CaCd2P2 (P-3m1) by DFT (r2SCAN) -> modulus of rigidity 38 GPa, modulus of elasticity in tension 95 GPa
NbPtGe (Pnma) by DFT (r2SCAN) -> modulus of rigidity 57 GPa, modulus of elasticity in tension 157 GPa
BiSc4Te3 (I4/mmm) by DFT (r2SCAN) -> modulus of rigidity 35 GPa, modulus of elasticity in tension 89 GPa
rhombohedral Mn3Pd5Sn2 (R-3m) by DFT (r2SCAN) -> modulus of rigidity 31 GPa, modulus of elasticity in tension 86 GPa
tetragonal La2MoO5 (P4/m) by DFT (r2SCAN) -> modulus of rigidity 54 GPa, modulus of elasticity in tension 144 GPa
hexagonal La2Ni2Te (P-6m2) by r2SCAN+rVV10 -> modulus of rigidity 17 GPa, modulus of elasticity in tension 47 GPa
CuMg2AlTe4 (I-42m) by r2SCAN+rVV10 -> modulus of rigidity 18 GPa, modulus of elasticity in tension 47 GPa
Ba2MgMoO6 (Fm-3m) by DFT (r2SCAN) -> modulus of rigidity 81.9 GPa, modulus of elasticity in tension 204 GPa
Ti5Co6Al (Immm) by DFT (r2SCAN) -> modulus of rigidity 100 GPa, modulus of elasticity in tension 249 GPa
LiLa(CN2)2 (P21/m) by DFT (r2SCAN) -> modulus of rigidity 28 GPa, modulus of elasticity in tension 75 GPa
tetragonal ZrMoN (P4/nmm) by DFT (PBEsol) -> modulus of rigidity 145 GPa, modulus of elasticity in tension 368 GPa
monoclinic KLiCdO2 (C2/m) by DFT (r2SCAN) -> modulus of rigidity 15 GPa, modulus of elasticity in tension 42 GPa
rhombohedral ThSc2 (R-3m) by DFT (r2SCAN) -> modulus of rigidity 37 GPa, modulus of elasticity in tension 90 GPa
orthorhombic SrMgF4 (Cmc2_1) by r2SCAN+rVV10 -> modulus of rigidity 37 GPa, modulus of elasticity in tension 95 GPa
trigonal Cu15Te8 (P3m1) by DFT (r2SCAN) -> modulus of rigidity 24 GPa, modulus of elasticity in tension 64 GPa
hexagonal ordered Hf0.25Zr0.75 (P6/mmm) by DFT (r2SCAN) -> modulus of rigidity 57 GPa, modulus of elasticity in tension 145 GPa
rhombohedral Hf4AuC2N (R-3m) by DFT (PBEsol) -> modulus of rigidity 127 GPa, modulus of elasticity in tension 318 GPa
orthorhombic La11In8Ga12ZrO48 (F222) by DFT (r2SCAN) -> modulus of rigidity 64 GPa, modulus of elasticity in tension 168 GPa
TiTa3Nb2 (Cmmm) by DFT (PBEsol) -> modulus of rigidity 45 GPa, modulus of elasticity in tension 124 GPa
tetragonal Ga2SnTe (I-42d) by r2SCAN+rVV10 -> modulus of rigidity 27 GPa, modulus of elasticity in tension 67 GPa
cubic Sn6SiO8 (F-43m) by r2SCAN+rVV10 -> modulus of rigidity 23 GPa, modulus of elasticity in tension 58 GPa
tetragonal ordered Mg0.25Zn0.75Te (P-4m2) by r2SCAN+rVV10 -> modulus of rigidity 21 GPa, modulus of elasticity in tension 54 GPa
monoclinic YCuTe2 (P2/m) by r2SCAN+rVV10 -> modulus of rigidity 23 GPa, modulus of elasticity in tension 59 GPa
orthorhombic Gd3AlO6 (Cmc2_1) by r2SCAN+rVV10 -> modulus of rigidity 66 GPa, modulus of elasticity in tension 173 GPa
tetragonal TaRuPd2 (I4/mmm) by DFT (r2SCAN) -> modulus of rigidity 108 GPa, modulus of elasticity in tension 283 GPa
hexagonal ScS (P6_3/mmc) by DFT (r2SCAN) -> modulus of rigidity 65 GPa, modulus of elasticity in tension 163 GPa
cubic Co28Al (I-43m) by DFT (r2SCAN) -> modulus of rigidity 69 GPa, modulus of elasticity in tension 187 GPa
Sc3PN (Cmcm) by DFT (r2SCAN) -> modulus of rigidity 90 GPa, modulus of elasticity in tension 218 GPa
orthorhombic Zn2SiO5 (Imm2) by r2SCAN+rVV10 -> modulus of rigidity 31 GPa, modulus of elasticity in tension 84 GPa
tetragonal PtCu2Zn (P4/mmm) by DFT (r2SCAN) -> modulus of rigidity 73 GPa, modulus of elasticity in tension 192 GPa
CsCl-type YZn by DFT (PBEsol) -> modulus of rigidity 33 GPa, modulus of elasticity in tension 84 GPa
monoclinic Sr2YTaO6 (P2_1/c) by DFT (r2SCAN) -> modulus of rigidity 80 GPa, modulus of elasticity in tension 203 GPa